Crystal & System & Functional & Remark & Result \\
\hline
gaseous PFBr & name: bromofluorophosphorus & binary-encounter-Bethe (BEB) theory on Hartree-Fock orbitals with an ωB97M-V threshold & not checked against measurements & peak total electron-impact ionization cross section 7.78 Å²; electron energy at the peak of the ionization cross section 70 eV \\
gaseous Hf(NEtMe)4 & name: tetrakis(ethylmethylamido)hafnium (TEMAH) & binary-encounter-Bethe (BEB) theory on Hartree-Fock orbitals with an ωB97M-V threshold & not checked against measurements; Hartree-Fock's electronic state may differ from DFT's & peak total electron-impact ionization cross section 45.9 Å²; electron energy at the peak of the ionization cross section 76 eV \\
gaseous Mo(cod) & name: (1,5-cyclooctadiene)molybdenum & binary-encounter-Bethe (BEB) theory on Hartree-Fock orbitals with an ωB97M-V threshold & not checked against measurements; Hartree-Fock's electronic state may differ from DFT's & peak total electron-impact ionization cross section 26.9 Å²; electron energy at the peak of the ionization cross section 70 eV \\
gaseous CHF2CHF & name: 1,2,2-trifluoroethyl radical & binary-encounter-Bethe (BEB) theory on Hartree-Fock orbitals with an ωB97M-V threshold & - & peak total electron-impact ionization cross section 6.54 Å² \\
gaseous LaMeCl2 & name: dichloro(methyl)lanthanum & binary-encounter-Bethe (BEB) theory on Hartree-Fock orbitals with an ωB97M-V threshold & not checked against measurements; Hartree-Fock's electronic state may differ from DFT's & peak total electron-impact ionization cross section 14.9 Å²; electron energy at the peak of the ionization cross section 68 eV \\
gaseous SnF2(NH2)2 & name: diamidodifluorotin & binary-encounter-Bethe (BEB) theory on Hartree-Fock orbitals with an ωB97M-V threshold & not checked against measurements & peak total electron-impact ionization cross section 9.41 Å²; electron energy at the peak of the ionization cross section 92 eV \\
gaseous Se(SiMe3) & name: (trimethylsilyl)selenium & binary-encounter-Bethe (BEB) theory on Hartree-Fock orbitals with an ωB97M-V threshold & not checked against measurements & peak total electron-impact ionization cross section 15.9 Å²; electron energy at the peak of the ionization cross section 66 eV \\
gaseous MeNO2 & name: nitromethane & binary-encounter-Bethe (BEB) theory on Hartree-Fock orbitals with an ωB97M-V threshold & - & peak total electron-impact ionization cross section 6.57 Å² \\
gaseous AlMe(NHtBu) & name: (tert-butylamido)(methyl)aluminium & binary-encounter-Bethe (BEB) theory on Hartree-Fock orbitals with an ωB97M-V threshold & not checked against measurements & peak total electron-impact ionization cross section 19.1 Å²; electron energy at the peak of the ionization cross section 70 eV \\
gaseous GeHBr & name: bromogermylene & binary-encounter-Bethe (BEB) theory on Hartree-Fock orbitals with an ωB97M-V threshold & not checked against measurements & peak total electron-impact ionization cross section 8.42 Å²; electron energy at the peak of the ionization cross section 56 eV \\
gaseous SnCl4(py) & name: tetrachloro(pyridine)tin & binary-encounter-Bethe (BEB) theory on Hartree-Fock orbitals with an ωB97M-V threshold & not checked against measurements & peak total electron-impact ionization cross section 26.2 Å²; electron energy at the peak of the ionization cross section 74 eV \\
gaseous GeCl3(dmae) & name: trichloro(2-dimethylaminoethoxy)germane & binary-encounter-Bethe (BEB) theory on Hartree-Fock orbitals with an ωB97M-V threshold & not checked against measurements & peak total electron-impact ionization cross section 24.7 Å²; electron energy at the peak of the ionization cross section 77 eV \\
gaseous BCl3(PH3) & name: trichloro(phosphine)boron & binary-encounter-Bethe (BEB) theory on Hartree-Fock orbitals with an ωB97M-V threshold & not checked against measurements & peak total electron-impact ionization cross section 15.5 Å²; electron energy at the peak of the ionization cross section 68 eV \\
gaseous NbI3 & name: niobium triiodide & binary-encounter-Bethe (BEB) theory on Hartree-Fock orbitals with an ωB97M-V threshold & not checked against measurements; its ionization threshold is unsure; Hartree-Fock's electronic state may differ from DFT's & peak total electron-impact ionization cross section 19.5 Å²; electron energy at the peak of the ionization cross section 56 eV \\
gaseous RhOI2 & name: diiodooxorhodium & binary-encounter-Bethe (BEB) theory on Hartree-Fock orbitals with an ωB97M-V threshold & not checked against measurements; Hartree-Fock's electronic state may differ from DFT's & peak total electron-impact ionization cross section 15.1 Å²; electron energy at the peak of the ionization cross section 64 eV \\
gaseous BOI & name: iodooxoboron & binary-encounter-Bethe (BEB) theory on Hartree-Fock orbitals with an ωB97M-V threshold & not checked against measurements & peak total electron-impact ionization cross section 7.33 Å²; electron energy at the peak of the ionization cross section 69 eV \\